Computed values

According to DFT-LDA, a (110)-oriented rocksalt zirconium mononitride surface in Fm$\bar{3}$m (6.4 Å thick) has a density of states within about 0.2 eV of the Fermi energy of 0.433 states/eV per atom.
At the DFT (PBE) level, β-Si3N4 in P63/m shows a calculated maximum bandgap in the neighbourhood of the Fermi energy of 4.247 eV and a calculated electronic gap between occupied and empty levels of 4.247 eV. As measured, Si3N4 (amorphous) has a band gap of 5.0 eV (approximate value).